DFT results

formula, case, theory, remark, net s spin on the atom (in its PAW sphere) [electrons], net p spin on the atom (in its PAW sphere) [electrons], net d spin on the atom (in its PAW sphere) [electrons]
low-density amorphous structure of InGaZnO₄ at 5.53 grams per cubic centimetre, "In atom (neighbours O at 2.08, 2.13, 2.14, 2.41 and 2.58 Å; nearest metal Ga at 3.10 Å; 1.93 Å from the defect) with the most spin in its sphere at an O vacancy with one H 3.2 Å away (charge 0; as H on metal; the missing O was bonded to 3 In and 1 Ga; the metals nearest to the vacant site are In at 1.9 Å, Zn at 2.1 Å, In at 2.3 Å, Ga at 3.0 Å and Ga at 3.5 Å)", LAK on r2SCAN geometries, a learned potential made the glass; this form is never the stable one in HSE06, 0.131, 0.069, 0.000